According to vdW-DF-C09, the hafnium vanadium platinum sulfide HfVPt₂S₈ [P2/m, #10] has a magnetic moment of 0.09 μ_B/atom.

At the HSE03 level, HfZrIr2Co2In2 [P-4m2] (-2.4% biaxial strain in the (001) plane, other dimensions held) shows a density of states N(E) averaged over approximately EF ± 0.2 eV of 0.258 states/eV per atom, a spin polarisation near the Fermi level of 85.30 % and a maximum spin magnetic moment on a single atom of 1.568 μ_B.

At the GGA-PBEsol level, gamma-titanium monoaluminide shows a density of states N(E) averaged over approximately EF ± 0.2 eV of 0.914 states/eV per atom and a ⟨vF⟩ of 3.665 10⁵ m/s.

According to SevenNet-0 (machine-learned potential), SrMgAl3 [I-4m2] has a shear modulus (VRH average) of 15.17 GPa, an E_Hill of 40.63 GPa, an elastic constant C11 of 59.20 GPa, an elastic constant C12 of 26.56 GPa, an elastic constant C13 of 36.32 GPa and an elastic constant C33 of 65.62 GPa.

According to r²SCAN, the Mo-Ru-Co compound Mo₂Ru₇Co₃ [Pm, #6] has a magnetic moment of 0.26 μ_B/atom.

At the DFT-LDA level, the Ag-Cu-Sn compound AgCu₅Sn₂ [Pmm2, #25] shows a density of states N(E) averaged over approximately EF ± 0.2 eV of 0.251 states/eV per atom.

According to r²SCAN, Pb₃Mg₂S₄Se [Imm2, #44] has an effective mass of electrons of 0.86 m₀.

At the r²SCAN level, AgZnGaS3 [Cm] (remark: doubtful) shows a hole effective mass (harmonic mean over directions) of 1.135 m₀.